Computed values

Task: estimate the r²SCAN+rVV10 result for Hg2Cu2SiSe5 [C2, #5].
Answer: crystallographic density Dx 6.76 g/cc, energy relative to competing phases 16 meV per atom and cohesive energy of the solid 3.11 eV/atom

Task: estimate the r²SCAN result for CrTa5N3 (chromium tantalum nitride) [Cm, #8].
Answer: crystallographic density Dx 14.29 g/cc, cohesive energy of the solid 7.29 eV/atom and D(EF) 0.401 per eV per atom